DFT results

Formula & Symmetry & Case & Functional & ΔE_sub [eV] \\
\hline
V₇Ge & Pm3̄, no. 200 & As replacing Ge, on 1 of 4 sublattice sites & HSE & -0.71 \\